{"formula": "B2 AgMg", "sg": "Pm-3m", "xc": "WC", "DOS near EF (about ±0.2 eV) [states/eV per atom]": 0.277, "average Fermi velocity [10⁵ m/s]": 13.23}
{"formula": "CsCl-type cobalt aluminide", "xc": "WC+SOC", "DOS near EF (about ±0.2 eV) [states/eV per atom]": 0.373}
{"formula": "HfTaS2Te2", "case": "sheet, +1% biaxial strain in its plane", "xc": "r²SCAN+rVV10", "DOS near EF (about ±0.2 eV) [states/eV per atom]": 0.467, "strain energy [meV/atom]": 1.684, "mean in-plane 2D stress (positive = tensile) [N/m]": 0.835}
{"formula": "MgSnSTe", "sg": "P4/mmm", "case": "under an applied pressure of 1.5 GPa", "xc": "DFT-PBEsol", "remark": "doubtful", "DOS near EF (about ±0.2 eV) [states/eV per atom]": 0.099}
{"formula": "RhPt", "sg": "R-3m", "case": "shear strain of +2.25% between the [0001] and [11-20] directions", "xc": "RPBE", "DOS near EF (about ±0.2 eV) [states/eV per atom]": 1.871, "average Fermi velocity [10⁵ m/s]": 3.922, "strain energy [meV/atom]": 2.354, "σ_shear [GPa]": 2.086}
{"formula": "KLaSi4", "sg": "Pmmm", "xc": "SCAN", "DOS near EF (about ±0.2 eV) [states/eV per atom]": 0.305}
{"formula": "V3Sb2Se3", "sg": "P-62m", "case": "+2.4% uniaxial deformation along [0001], cell otherwise fixed", "xc": "DFT (LDA)", "DOS near EF (about ±0.2 eV) [states/eV per atom]": 0.824, "DOS spin polarization near EF [%]": 56.58, "largest on-site spin moment [Bohr magnetons]": 1.467}
{"formula": "RuCoAl2", "sg": "P4/mmm", "case": "at 9 GPa", "xc": "DFT-PBEsol", "DOS near EF (about ±0.2 eV) [states/eV per atom]": 0.520, "average Fermi velocity [10⁵ m/s]": 4.142}
{"formula": "ordered W0.5Mo0.5Te2", "case": "free-standing 2D crystal, in-plane strain: +4%, biaxial", "xc": "revPBE", "remark": "doubtful", "DOS near EF (about ±0.2 eV) [states/eV per atom]": 0.200}
{"formula": "Sr2TiTaO6", "sg": "P4/mmm", "xc": "DFT-r2SCAN", "DOS near EF (about ±0.2 eV) [states/eV per atom]": 0.214}
{"formula": "Mn3Ir2Al3", "sg": "P-6m2", "case": "+1% [0001] uniaxial strain", "xc": "DFT-PBE", "DOS near EF (about ±0.2 eV) [states/eV per atom]": 0.610, "DOS spin polarization near EF [%]": -31.68, "largest on-site spin moment [Bohr magnetons]": 3.394, "strain energy [meV/atom]": 0.944, "uniaxial stress (tension positive) [GPa]": 2.081}
{"formula": "TaWS2Se2", "sg": "P-6m2", "xc": "optB88-vdW", "DOS near EF (about ±0.2 eV) [states/eV per atom]": 0.448}
{"formula": "hexagonal close-packed ruthenium metal", "case": "under an applied pressure of 10 GPa", "xc": "DFT-PBEsol", "DOS near EF (about ±0.2 eV) [states/eV per atom]": 0.763, "average Fermi velocity [10⁵ m/s]": 6.812, "temperature of fusion (T_fus) [K]": 3024, "expt.": "Ru (P63/mmc) at ambient pressure: melting point 2333 °C"}
{"formula": "TiNbN2", "sg": "I41/amd", "xc": "WC", "DOS near EF (about ±0.2 eV) [states/eV per atom]": 0.456}
{"formula": "TiPd2Zn", "sg": "P4/mmm", "case": "(001) in-plane biaxial strain of +3%, no out-of-plane cell relaxation", "xc": "DFT-PBEsol", "DOS near EF (about ±0.2 eV) [states/eV per atom]": 0.878, "average Fermi velocity [10⁵ m/s]": 2.911, "strain energy [meV/atom]": 25.93, "direction-averaged in-plane stress σip (positive for tension) [GPa]": 9.723}
{"formula": "Ta4VC5", "sg": "C2/m", "case": "under an applied pressure of 6 GPa", "xc": "DFT-r2SCAN", "DOS near EF (about ±0.2 eV) [states/eV per atom]": 0.327}